DFT results

FrNp2O6 (P-1) / DFT-r2SCAN / hole mass (along [101]) 8.5 m_e
Cs2SnSb2S6 (P-3) / r2SCAN+rVV10 / hole mass (in the ab plane) 1.6 m_e / hole mass (along c) 31 m_e
K2FeC4O4 (Fddd) / DFT-r2SCAN / hole mass (along c) 8.7 m_e / hole mass (along a) 10 m_e / hole mass (along b) 27 m_e
Na5V2N5 (C2/m) / DFT-r2SCAN / hole mass (along b) 0.60 m_e / hole mass (at 5° from the normal to the bc plane) 22 m_e
Ag3PtF7 (Cm) / DFT-r2SCAN / hole mass (along c) 3.0 m_e / hole mass (normal to the bc plane) 40 m_e
BaMnAlF7 (C2/c) / r2SCAN+U / hole mass (along b) 39 m_e
CsPH2 (Imm2) / r2SCAN+rVV10 / hole mass (along b) 0.42 m_e / hole mass (along a) 1.2 m_e / hole mass (along c) 2.7 m_e
HgNpSnI6 (P312) / r2SCAN+rVV10 / hole mass (in the ab plane) 1.3 m_e / hole mass (along c) 1.6 m_e